Simulation summary

rev-vdW-DF2//r²SCAN+rVV10 gives the etch step (*O)2SiF2 + HCOOH(g) → (*O)SiF2(OCHO) + *OH (HCOOH breaking the Si-O back bond) on α-quartz SiO2(0001) with a geminal silanol density of 9.7 × 10^14 OH/cm² (1.44 nm² cell) (remark: not checked against measurements) an adsorption energy of the reactant in the initial state, negative when bound of -0.71 eV, a reaction energy ΔEr from the isolated reactants to the product of 0.73 eV and a ΔE (separated reactants → product, best site) of 0.18 eV.
HSE06-D3(BJ)//r²SCAN+rVV10 with a CCSD(T) cluster correction gives the etch step (*Si)Si(OH)3 + H2O(g) → *SiH + Si(OH)4(g) (H2O breaking the last Si-Si back bond; once the site has reacted with 2 H2O) on (111) surface of silicon with every outermost atom terminated by a single hydrogen atom (1.15 nm² cell) (remark: not checked against measurements) an energy of adsorption before reaction (negative = favourable) of -0.44 eV.
HSE06-D3(BJ)//r²SCAN+rVV10 gives the reaction SiCl2(g) + H* → SiHCl2* (insertion in a surface bond) at a surface Si atom on H-covered Si0.5Ge0.5(001)-2×1, strained to the lattice of Si (−2.0%) (2.36 nm² cell) (remark: not checked against measurements; one random arrangement of the alloy) a ΔE_ads before reaction (negative if bound) of -0.95 eV and an overall reaction energy, from the separated reactants to the product of -2.18 eV.
HSE06-D3(BJ)//r²SCAN+rVV10 predicts that the reaction O-H* + GaMe3 → O-GaMe2* + CH4 (first ligand exchange) on hydroxylated α-Al2O3 substrate, (0001) face, bridging OH site density 15.3 nm⁻² (1.37 nm² cell) (remark: not checked against measurements) has a ΔE_ads before reaction (negative if bound) of -1.24 eV, an E_rxn (separated products vs. separated reactants) of -1.17 eV, an overall reaction energy at the best site found, separated reactants to separated products of -1.55 eV, a reaction energy excluding product desorption (separated reactants to adsorbed products) of -1.39 eV and a desorption energy of the gaseous product of 0.22 eV.
ωB97M-V//r²SCAN+rVV10 gives the reaction N-AlMe2* + H → N-AlMe* + CH4 (ligand's removal by a hydrogen atom; following N-H* + AlMe3 → N-AlMe2* + CH4; the grafted Al is bonded to one N and one NH2 of the surface) on NH2- and H-covered AlN(10-10), each outermost Al bearing one NH2 and each outermost N one H (0.93 nm² cell) (remark: not checked against measurements) a ΔE_ads before reaction (negative if bound) of -0.05 eV, an E_rxn (separated products vs. separated reactants) of -0.96 eV, a reaction energy excluding product desorption (separated reactants to adsorbed products) of -1.14 eV and a desorption energy of the gaseous product of 0.17 eV.
ωB97M-V//r²SCAN+rVV10 with a CCSD(T) cluster correction predicts that the reaction GeH4(g) + H* → GeH3* + H2(g) (exchange with a surface group; the molecule's Ge atom gives one of its own H atoms to the leaving group, and takes the surface's) at a surface Ge atom on H-covered Ge(110) (1.36 nm² cell) (remark: not checked against measurements) has a ΔE_ads before reaction (negative if bound) of -0.17 eV, an E_rxn (separated products vs. separated reactants) of -0.39 eV, a reaction energy excluding product desorption (separated reactants to adsorbed products) of -0.44 eV and a desorption energy of the gaseous product of 0.05 eV.
rev-vdW-DF2//r²SCAN+rVV10 gives the reaction Si2H6(g) → Si2H5* + H* (dissociative adsorption) at the two atoms of one dimer (bare Si and bare Si) on Si0.75Ge0.25 (001) surface, 2×1 reconstruction, no adsorbates (2.41 nm² cell) (remark: not checked against measurements; one random arrangement of the alloy) a ΔE_ads before reaction (negative if bound) of -0.58 eV and an overall reaction energy, from the separated reactants to the product of -2.23 eV.
RPBE//r²SCAN+rVV10 gives the etch step (*C)3SiH + HF(g) → (*C)2SiHF + *CH (HF breaking the Si-C back bond) on 4H-SiC(0001), with one H on each top Si atom (0.98 nm² cell) (remark: not checked against measurements; on the hexagonally stacked one of this polytype's two terraces) an energy of adsorption before reaction (negative = favourable) of 0.00 eV and an energy of the product state with respect to the non-interacting reactants of 1.06 eV.
r²SCAN+rVV10 gives the reaction O-Hf(MeCp)2(OMe)* + H2O → O-Hf(MeCp)2(OH)* + MeOH (co-reactant's ligand exchange; following O-H* + Hf(MeCp)2Me(OMe) → O-Hf(MeCp)2(OMe)* + CH4; the grafted Hf is bonded to one O of the surface) on hydroxylated monoclinic HfO2(-111), with 2.3 terminal OH and 2.3 bridging OH per nm² (1.31 nm² cell) (remark: not checked against measurements) a ΔE_ads before reaction (negative if bound) of -1.28 eV, an E_rxn (separated products vs. separated reactants) of 0.02 eV, an overall reaction energy at the best site found, separated reactants to separated products of -0.18 eV, a reaction energy excluding product desorption (separated reactants to adsorbed products) of -0.58 eV and a desorption energy of the gaseous product of 0.59 eV.
rev-vdW-DF2//r²SCAN+rVV10 gives the etch step (*N)2(*NH)SiBr + HF(g) → (*N)2(*NH)SiF + HBr(g) (HF replacing Br) on β-phase Si3N4 (0001) surface functionalized with NH2 at 6.0 groups/nm² and NH at 6.0 groups/nm² (1.50 nm² cell) (remark: not checked against measurements) an energy of adsorption before reaction (negative = favourable) of -0.70 eV, an energy of reaction for infinitely separated reactants and products of -0.52 eV, a final-state energy relative to the separated reactants (products still adsorbed) of -0.85 eV and a desorption energy of the gas-phase product of 0.33 eV.
r²SCAN+rVV10 gives the ligand transfer F* + SiCl4 → Cl* + SiFCl3, which hands Cl to a top Hf atom (originally bonded to 6 F) on (100) HfF4 surface (1.52 nm² cell) (remark: not checked against measurements) an adsorption energy of the reactant in the initial state, negative when bound of -0.60 eV, a reaction energy at infinite separation of both reactants and products of -0.30 eV, an E(adsorbed products) − E(separated reactants) of -0.73 eV and a product desorption energy of 0.42 eV.